{"compound": "Sr₂Ir₂Al", "space_group": "C2/c", "method": "r²SCAN", "volume [Å³ per atom]": 23.1}